Simulation summary

Compound & Case & Functional & Remark & Result \\
\hline
thermal ALD of Ir on Ir(111) using sequential pulses of Ir(C$_{2}$H$_{4}$)$_{2}$(acac), CH$_{3}$CH$_{2}$I and H$_{2}$ & doses: 10 Pa for 2 s then 100 Pa for 10 s then 100 Pa for 10 s, with 5 s purges, acac: acetylacetonate & a mean-field microkinetic model on r²SCAN+rVV10//rev-vdW-DF2 (worse than guessing on published processes) & this model missed its lab check; the model has no sink for the precursor's carbon, so any that stays limits growth & ALD window lower temperature limit, 50–400 °C scan 175 °C \\
thermal-mode ALD Ru on Ru(0001) (precursor: Ru(CH$_{2}$CHCHCH$_{2}$)(CO)$_{3}$, co-reactant: O$_{2}$) & doses: 10 Pa for 2 s then 100 Pa for 10 s, with 5 s purges & a mean-field microkinetic model on optB88-vdW//rev-vdW-DF2 (worse than guessing on published processes) & this model missed its lab check; the precursor already loosens a ligand as it lands; the model has no sink for the precursor's carbon, so any that stays limits growth & ALD window lower temperature limit, 50–400 °C scan 225 °C \\
thermal ALD of rhodium on Rh(111) with (acetylacetonato)(1,5-cyclooctadiene)rhodium, NH$_{3}$ and H$_{2}$ pulsed in that order & doses: 10 Pa for 2 s then 100 Pa for 10 s then 100 Pa for 10 s, with 5 s purges, acac: acetylacetonate, cod: 1,5-cyclooctadiene & a mean-field microkinetic model on r²SCAN+rVV10//rev-vdW-DF2 (worse than guessing on published processes) & this model missed its lab check; the model has no sink for the precursor's carbon, so any that stays limits growth; the slab's lower magnetic state isn't used & ALD window lower temperature limit, 50–400 °C scan 300 °C \\
thermal ALD of TiSi2 on Si-terminated C49-TiSi2(021) (axes a < c < b) from TiBr4, then SiH4, then H2 & doses: 10 Pa for 2 s then 100 Pa for 10 s then 100 Pa for 10 s, with 5 s purges & a mean-field microkinetic model on optB88-vdW//rev-vdW-DF2 (worse than guessing on published processes) & this model missed its lab check; some by-products' volatility is assumed & ALD window lower temperature limit, 50–400 °C scan 250 °C; highest temperature of the ALD window, scanned from 50 to 400 °C 400 °C \\
thermal ALD of RhAl on Al/Rh-terminated RhAl(110) from RhCl3, then Al(CH3)2Cl, then H2 & doses: 10 Pa for 2 s then 100 Pa for 10 s then 100 Pa for 10 s, with 5 s purges & a mean-field microkinetic model on r²SCAN+rVV10//rev-vdW-DF2 (worse than guessing on published processes) & this model missed its lab check; growth from the precursor alone may be false; saturation is unsure, as dense layers rebuild the surface & ALD window lower temperature limit, 50–400 °C scan 175 °C; highest temperature of the ALD window, scanned from 50 to 400 °C 275 °C \\
thermal-mode ALD Mo on Mo(110) (precursor: MoF$_{5}$, co-reactant: HCOOH) & doses: 10 Pa for 2 s then 100 Pa for 10 s, with 5 s purges & a mean-field microkinetic model on optB88-vdW//rev-vdW-DF2 (worse than guessing on published processes) & this model missed its lab check; saturation is unsure, as dense layers rebuild the surface & ALD window lower temperature limit, 50–400 °C scan 50 °C; highest temperature of the ALD window, scanned from 50 to 400 °C 100 °C \\
thermal ALD of IrAl on Al/Ir-terminated IrAl(110) from Ir(acac)(CO)2, then Al(N(CH3)2)3, then H2 & doses: 10 Pa for 2 s then 100 Pa for 10 s then 100 Pa for 10 s, with 5 s purges, acac: acetylacetonate & a mean-field microkinetic model on rev-vdW-DF2 (worse than guessing on published processes) & this model missed its lab check; growth from the precursor alone may be false; the model has no sink for the precursor's carbon, so any that stays limits growth; rests on which adsorbates are assumed to crowd each other; the precursor may go on decomposing, so the real window may end far lower; the film may be impure & ALD window lower temperature limit, 50–400 °C scan 325 °C \\
thermal ALD of MoSi2 on Si-terminated hexagonal MoSi2(10-11) from MoF5, then SiH4, then H2 & doses: 10 Pa for 2 s then 100 Pa for 10 s then 100 Pa for 10 s, with 5 s purges & a mean-field microkinetic model on rev-vdW-DF2 (worse than guessing on published processes) & this model missed its lab check; some by-products' volatility is assumed; saturation is unsure, as dense layers rebuild the surface; a dose's limit may be the assumed depth at some temperatures; near this end, the outcome rests on a by-product's vapour pressure, which is very unsure & ALD window lower temperature limit, 50–400 °C scan 150 °C \\
Nb(CH$_{3}$)$_{3}$Cl$_{2}$/SiH$_{2}$Cl$_{2}$ thermal ALD of NbSi$_{2}$ (Nb(CH$_{3}$)$_{3}$Cl$_{2}$ dosed first) on Si-terminated NbSi$_{2}$(10$\bar{1}$2) & doses: 10 Pa for 2 s then 100 Pa for 10 s, with 5 s purges & a mean-field microkinetic model on rev-vdW-DF2 (worse than guessing on published processes) & this model missed its lab check; the model has no sink for the precursor's carbon, so any that stays limits growth; some by-products' volatility is assumed; whether it grows is reversed if a metal atom can join or leave the film with one halogen; saturation is unsure, as dense layers rebuild the surface; rests on which adsorbates are assumed to crowd each other; the precursor may go on decomposing, so the real window may end far lower; the film may be impure & ALD window lower temperature limit, 50–400 °C scan 325 °C \\
thermal ALD of NiSi$_{2}$ on Si-terminated NiSi$_{2}$(111) using NiCl$_{2}$(TMEDA) followed by SiH$_{3}$N(CH$_{3}$)$_{2}$ & doses: 10 Pa for 2 s then 100 Pa for 10 s, with 5 s purges, tmeda: tetramethylethylenediamine & a mean-field microkinetic model on r²SCAN+rVV10//rev-vdW-DF2 (worse than guessing on published processes) & this model missed its lab check; growth from the precursor alone may be false; the model has no sink for the precursor's carbon, so any that stays limits growth; some by-products' volatility is assumed; the precursor may be bound too weakly, as this method favours another spin; saturation is unsure, as dense layers rebuild the surface; a dose's limit may be the assumed depth at some temperatures & ALD window lower temperature limit, 50–400 °C scan 150 °C \\